crystal	case	theory	remark	result
the reaction Ta(CH3OH)(CH3O)4N* → Ta(CH3O)4N* + CH3OH* on N-terminated ε-TaN(10-11)	-	harmonic transition-state theory on RPBE//rev-vdW-DF2	the barrier may be far too high, as the path may not begin at the reactant's lowest pose	log10 of the forward rate constant in s⁻¹ (200 °C) 13.0; log10 of the forward rate constant in s⁻¹ (300 °C) 13.1; log10 of the forward rate constant in s⁻¹ (400 °C) 13.1; log10 of the backward rate constant in s⁻¹ (300 °C, per site at unit coverages) -1.2
H abstraction step Ir(N,N′-dimethylacetamidinate)(CO)2* → Ir(CH3NC(CH3)NCH2)(CO)2* + H* on iridium(111) at an B precoverage of 23.6 nm⁻²	1.61 nm² cell, Me-amd: N,N'-dimethylacetamidinate	harmonic transition-state theory on r2SCAN+rVV10//rev-vdW-DF2	the same calculation in rev-vdW-DF2 missed its lab check on clean surfaces' barriers; the surface itself rearranges; the layer rearranges into a higher form than its reference, and a lower one may exist; the search may have missed a lower arrangement of the layer; the barrier may be too low, as DFT didn't follow the whole path	log10 of the forward rate constant in s⁻¹ (200 °C) 2.9; log10 of the forward rate constant in s⁻¹ (300 °C) 4.4; log10 of the forward rate constant in s⁻¹ (400 °C) 5.6; log10 of the backward rate constant in s⁻¹ (300 °C, per site at unit coverages) -15.7; log10 of the reaction probability per collision from the gas (300 °C) 0.0
reaction Al(CH3CH(CH2)CH3)2(CH3)* → Al(CH3CH(CH2)CH3)(CH3)* + CH3CH(CH2)CH3* on Al-terminated D023-ZrAl3(110)	-	harmonic transition-state theory on rev-vdW-DF2	this method missed its lab check on barriers; no saddle, as the path falls straight to the products	log10 of the forward rate constant in s⁻¹ (200 °C) 11.8; log10 of the forward rate constant in s⁻¹ (300 °C) 12.0; log10 of the forward rate constant in s⁻¹ (400 °C) 12.2; log10 of the backward rate constant in s⁻¹ (300 °C, per site at unit coverages) 9.7; log10 of the reaction probability per collision from the gas (300 °C) 0.0
reaction HfCp2NCl* → HfCp2N* + Cl* on Hf/N-terminated HfN(100)	-	harmonic transition-state theory on r2SCAN+rVV10//rev-vdW-DF2	the same calculation in rev-vdW-DF2 missed its lab check on barriers	log10 of the forward rate constant in s⁻¹ (200 °C) 3.1; log10 of the forward rate constant in s⁻¹ (300 °C) 4.8; log10 of the forward rate constant in s⁻¹ (400 °C) 5.9